DFT results

SnGe2Sb6Te12, sheet by PW91 (remark: doubtful: it includes the strain energy of another functional's geometry) → E_mix (reference: GeSb2Te4 and SnSb2Te4 sheets of the same type) 2.735 meV per atom